Formula  Symmetry  System  Method  Remark  Result
Zr4C3N  Pm-3m  -  GGA-PBEsol  -  density of states within about 0.2 eV of the Fermi energy 0.198 states/eV per atom; G_H 183.4 GPa; Hill-averaged Young's modulus 440.6 GPa; single-crystal elastic constant C11 525.1 GPa; single-crystal elastic constant C12 106.3 GPa; single-crystal elastic constant C44 167.8 GPa
GaBP2  P-4m2, No. 115  fixed AlBP2 cell  PET-OMAD-S (machine-learned potential)  without LO-TO splitting  top zone-centre optical mode 654 cm⁻¹
Hf2Zr2Si3Ge  Pm  -1.2% biaxial strain in the (001) plane  SCAN  -  density of states within about 0.2 eV of the Fermi energy 0.246 states/eV per atom
BiScO3 (bismuth scandium oxide)  R3c, No. 161  under biaxial strain of -0.5% in the (0001) plane  mBJ  -  computed E_g 4.00 eV
intermetallic TaRuCoAl  P4mm, No. 99  -  LDA  -  enthalpy of formation -0.50 eV atom⁻¹
VReS4  -  sheet  r²SCAN  -  electron affinity (EA) 4.61 eV
rutile ZnF2  P4_2/mnm, No. 136  uniaxial strain ε = -3% along [001]  GGA-PBE  -  total energy per atom referenced to zero strain 4.224 meV per atom; axial stress under uniaxial loading (tensile positive) -3.553 GPa
Ti4S4Te3Se  -  2D sheet  HSEsol  doubtful  electron affinity (EA) 4.62 eV
LiBPbO4  I-4, No. 82  -  GGA-PBE  -  softest optical mode frequency at q = 0 (negative if unstable) 160.4 cm⁻¹; mean electronic dielectric constant ε_∞ 4.711; long-wavelength index of refraction (isotropic average) 2.170
Hf6NiSb2 (hafnium nickel antimonide)  P-62m, No. 189  under biaxial strain of +0.5% in the (0001) plane  GGA-PBEsol  -  density of states within about 0.2 eV of the Fermi energy 0.568 states/eV per atom; total energy per atom referenced to zero strain 0.732 meV per atom; average in-plane stress (σ_xx + σ_yy)/2 (tensile > 0) 1.213 GPa
GeSn6C7  R3m, No. 160  -  optB88-vdW  -  volume per atom 16.9 A^3/atom
Ga7P6As  R3m, No. 160  -  PET-MAD-S 1.6 (machine-learned potential)  -  single-crystal elastic constant C44 42.15 GPa; ν_VRH 0.240; empirical-model Hv 7.200 GPa; isotropic aggregate V_P 5.679 km/s; transverse sound velocity v_t of the polycrystalline aggregate 3.323 km/s; elastic Debye temperature θ_D 400.4 K
rutile VO2  P42/mnm  spins ferromagnetic  WC  -  net spin moment 0.33 μ_B/atom
intermetallic Fe7Co5Ni2  P2/m, No. 10  uniaxial strain ε = +2% along [001]  GGA-PBEsol  -  computed E_g 0.00 eV
HAsTe3  R-3, No. 148  -  PET-OMat-S (machine-learned potential)  -  volume per atom 23.9 A^3/atom
Hf3N2O3  Cmcm, No. 63  -  PBE0  -  computed direct band gap 5.521 eV